Computed values

## wolframite-type scandium tantalate
PBE0 results
mean atomic volume: 11.6 Å³ per atom

## rhombohedral Mg5In in R32
r²SCAN results
G-modulus: 18 GPa
Young's modulus E: 47 GPa

## monoclinic BaSn2O3 in C2/c
HSE06+D3 results
calculated direct band gap: 2.12 eV
calculated E_gap with SO coupling: 1.64 eV
volumetric mass density: 5.87 g/cm^3
energy relative to competing phases: 129 meV atom⁻¹

## orthorhombic Sc2Ir3Si4 in Cmce
r²SCAN results
formation energy from the elements: -0.98 eV/atom

## rhombohedral RbNdS2 in R-3m
r²SCAN+rVV10 results
formation energy from the elements: -2.14 eV/atom

## orthorhombic Y2AlGe3 in Pnma, (1 0 0) surface
r²SCAN results
work function Φ: 4.12 eV

## tetragonal BiCoC3O3 in I41/amd
r²SCAN+rVV10 results
volumetric mass density: 4.41 g/cm^3
energy relative to competing phases: 311 meV atom⁻¹
cohesive energy: 5.50 eV/atom

## orthorhombic Sc6Ru5 in Immm
r²SCAN results
G-modulus: 37 GPa
Young's modulus E: 101 GPa

## hexagonal AuScO2 in P63/mmc
r²SCAN results
r2SCAN electronic dielectric constant: 6.59

## hexagonal Al5C3N in P63/mmc, neutral vacancy on the N sublattice, N-rich conditions
r²SCAN results
formation energy E_f: 5.01 eV

## orthorhombic copper barium tin selenide (BaCu2SnSe4) in Ama2
the study of doping limits (r²SCAN+rVV10, against HSE06's band edges) results
n-type pinning energy below the CBM: 0.51 eV
p-type pinning level E_pin − E_VBM: 0.20 eV

## InVO4 in P-1
G0W0 with spin-orbit coupling results
calculated energy gap: 3.63 eV

## orthorhombic Sc3MgIn in Cmcm, (0 1 0) surface
r²SCAN+rVV10 results
E_surf: 1.29 J/m²

## tetragonal Cu3GeTe4 in I-42m
r²SCAN+rVV10 results
mean atomic volume: 25.8 Å³ per atom

## Ba3Zn2Ga in C2/c
GGA-PBEsol results
mean atomic volume: 32.6 Å³ per atom

## tetragonal Sm2ErGa2 in P4/mbm
r²SCAN results
B_0: 64 GPa

## monoclinic TlAl31Ge16Te16 in P2
HSEsol results
magnetic moment: 0.00 Bohr magnetons per atom

## Hf2Pd3Zn in P4mm, (110) surface
r²SCAN results
remark: on (110), with the saddle 0.76 eV below the gas
dissociative adsorption barrier of gas-phase H2S (r2SCAN): 0.00 eV

## cubic Y16TiRh15 in Fm-3m
r²SCAN results
volumetric mass density: 7.76 g/cm^3
energy relative to competing phases: 46 meV atom⁻¹
cohesive energy: 5.55 eV/atom
total density of states (TDOS) at E_F: 0.52 per eV per atom

## rhombohedral SrBiFeTiO6 in R3, (11-20) surface
HSE06, as a correction to r²SCAN+U+rVV10 results
remark: a learned potential puts a cut that couldn't be used 0.14 J/m² lower
ionization energy I from DFT-HSE06: 7.17 eV
HSE06 electron affinity of the most stable surface: 3.56 eV

## trigonal ZrTi2O6 in P-31m
r²SCAN results
volumetric mass density: 4.72 g/cm^3
energy relative to competing phases: 40 meV atom⁻¹
cohesive energy: 6.99 eV/atom
expt.: ZrTi2O6 (srilankite, Pbcn): density 4.77 g/cm³

## orthorhombic LuAP (LuAlO3) in Pnma
HSE results
calculated direct band gap: 7.74 eV
calculated E_gap with SO coupling: 7.70 eV
volumetric mass density: 8.36 g/cm^3
energy relative to competing phases: 15 meV atom⁻¹
expt.: density 8.34 g/cm³ (perovskite, single crystal)

## monoclinic Zr3NiGa3 in C2/m, (1 1 3) surface, non-spin-polarized
r²SCAN results
E_surf: 1.83 J/m²

## tetragonal Ag16ZnGa8Al7Te32 in I-4
r²SCAN+rVV10 results
mean atomic volume: 30.2 Å³ per atom